Simulation summary

Crystal  Space group  Case  Functional  Remark  Result
beta-Si3N4  P63/m  Tc on Si's site, charge +1, spin 1, about Cs symmetry, nucleus: Si with 4 N at 1.72 to 1.75 Å, 3.09 Å from the atom with the most spin, mean of 2 alike  PBEsol on HSE06 geometries  -  atomic spin population (Voronoi partitioning) 0.014 electrons
amorphous In-Ga mixed oxide with a molar In-to-Ga ratio of 3:1  -  O atom (neighbours Ga at 1.93 Å (which has 5 O), In at 2.12 Å (6 O), In at 2.16 Å (6 O), In at 2.33 Å (5 O); 2.7 Å from the defect) at an O vacancy holding one H (charge +1; as H on metal; the missing O was bonded to 3 In and 1 Ga; nearest metals In at 2.1 Å, Ga at 2.2 Å, In at 2.2 Å, In at 2.5 Å and In at 3.4 Å)  HSE06 ΔSCF on r2SCAN geometries  not checked against measurements; a learned potential made the glass; without the cell's charged background, about 0.2 eV higher per unit of positive charge  O 1s binding energy relative to the average for oxygen in the defect-free film 0.26 eV
clean (100)-oriented TiN surface  -  surface N atom (bonded to 5 Ti, and to Ta of the adsorbate; 0.1 Å above the adsorbate-free surface's top heavy atom) beside the adsorbed product of the step Ta(NtBu)(NEt2)3 → Ta(NtBu)(NEt2)2* + NEt2*, at a coverage of 0.86/nm²  r2SCAN+rVV10  the product may have lower forms  smallest bonded N–Ti distance 2.10 Å; longest N-Ti bond distance 2.22 Å; bond length between surface N and adsorbate Ta 2.01 Å
a-InGaZnO4 (cooling rate 3 K/ps)  -  In atom (bonded to 6 O; 2.72 Å from the defect) at interstitial H (charge -1; as a hydroxyl; nearest metals Zn at 2.5 Å, In at 2.6 Å, In at 2.7 Å, In at 2.7 Å and In at 2.7 Å)  DFT-r2SCAN  not checked against measurements; a learned potential made the glass; metals trap two of the electrons, and in HSE06 such forms are almost never as stable as charge +1; includes a lasting rearrangement of the glass; without the cell's charged background, about 0.2 eV higher per unit of positive charge; with the core hole its sign may differ  initial-state ΔBE(In 1s) vs. the In mean in the defect-free film 0.39 eV; ΔE_B(In 1s, initial state) with respect to the same site in the defect-free cell 0.02 eV
Pca2₁ Hf0.5Zr0.5O2 with 3.12% Ga on cation sites and 1.56% F on anion sites  -  zero external stress, random alloy modelled by one Zr16Hf15GaO63F SQS  DFT-HSE06  not checked against measurements  tr(ε_∞)/3 4.51
bare α-Al2O3(1-102) slab  -  etch step CH2F2(g) → CH2F (on 1 Al and 1 O) + F (on 1 Al) (CH2F2 breaking its C-F bond), 1.22 nm² supercell  transition-state theory on rev-vdW-DF2//r2SCAN+rVV10  not checked against measurements  log10 of the reaction rate per free site in s⁻¹ from the gas phase at 1 Torr and 250 °C -4.3; log10 of the reaction rate per free site in s⁻¹ from the gas phase at 1 Torr and 600 °C -1.8; log₁₀ of the surface reaction rate constant k (s⁻¹) from the adsorbed state at 25 °C -8.7; log₁₀ of the surface reaction rate constant k (s⁻¹) from the adsorbed state at 250 °C 0.8; log₁₀ of the surface reaction rate constant k (s⁻¹) from the adsorbed state at 600 °C 5.8
chlorinated (-111) facet of m-HfO2 carrying 9.2 Cl per square nanometre  -  ligand transfer Cl* + SiI(CH3)3 → I* + SiCl(CH3)3, which hands I to a top Hf atom (originally bonded to 4 O and 3 Cl), surface unit cell of 1.31 nm²  transition-state theory on rev-vdW-DF2//r2SCAN+rVV10  r2SCAN+rVV10 missed its lab check on barriers; a lower path may exist; includes the strain of a crowded layer  log10 of the reaction rate per free site (s⁻¹) from the gas at 1 Torr and 150 °C -20.1; log10 of the reaction rate per free site (s⁻¹) from the gas at 1 Torr and 250 °C -16.2; log10 of the reaction rate per free site (s⁻¹) from the gas at 1 Torr and 350 °C -13.5; log10 k (k in s⁻¹) at 150 °C, starting from the adsorbed state -11.8; log10 k (k in s⁻¹) at 250 °C, starting from the adsorbed state -7.2; log10 k (k in s⁻¹) at 350 °C, starting from the adsorbed state -4.1
transition state in the aqueous oxidation of the Ge-H bond of Ge(GeH3)(SiH3)2-H (a cluster model of SiGe) by H2O2  -  3 further explicit waters, etchant at 1 mol/L, one-step oxidation; at this point: Ge-O forms, H-O forms, Ge-H breaks, O-O breaks and H transfer  B3LYP-D4/C-PCM  -  Ge–H(leaving group) distance 1.671 Å; magnitude of the imaginary wavenumber 848 cm-1; incipient Ge–O bond length 2.955 Å; forming bond–leaving group bond angle 8 deg